Calculated properties

We ran r2SCAN ΔSCF on r2SCAN+rVV10 geometries on a surface Co atom (bonded to 9 Co, and to O of the adsorbate; 0.1 Å below the adsorbate-free surface's top heavy atom; one of 2 alike) beside intact adsorbed MoOCl4 on Co(0001) (clean surface) (coverage 1.19 per nm²) (remark: its lab check passed, but had no case like this; at best metastable, as a reacted form is lower; about the mean of a spin-split line) and found that its binding energy offset of the cobalt 2p3/2 photoemission peak from the substrate's own peak is -0.04 eV, its Co 2p3/2 XPS shift due to initial-state effects, measured from the substrate's own peak is -0.07 eV and its final-state contribution to the Co 2p3/2 core-level shift relative to the substrate peak is 0.03 eV.